Calculated properties

o-phase Hf0.5Zr0.5O2(100) on an amorphous SiO2 layer, Hf atom (bonded to 2 F at 1.93 to 2.08 Å and 5 O at 2.06 to 2.40 Å; bonded to the added F; 1.1 Å into the orthorhombic Hf0.5Zr0.5O2 from the interface) at an O vacancy with added 2 F (charge +1; spin moment 1 μB; at the interface) in a stack by HSE06 (remark: one small model of the interface; the alloy is an ordered stand-in) → intrinsic-atomic-orbital (IAO) charge of Hf (ground state) 1.66 e
the reaction Mo(PhEt)2* → Mo(cyclo[C(CHCH3)CHCHCHCHCH])(PhEt)* + H* on Mo(321) precovered with 7.8 O per nm², 1.67 nm² cell, PhEt: ethylbenzene by harmonic transition-state theory on RPBE//rev-vdW-DF2 (remark: may be too fast, as any rise to the separated fragments isn't counted) → log10 of the reaction probability per collision from the gas (300 °C, if the layer doesn't block it) -18.2